Computed values

Compound, Space group, System, Functional, Remark, Defect formation energy [eV]
SnPt₄, No. 15, "neutral platinum vacancy defect (11-fold site), platinum-rich, 30 atoms/cell", PET-OMAD-S (machine-learned potential), doubtful: it relaxed to a cell whose proportions differ from the given one's by over 8%, 1.1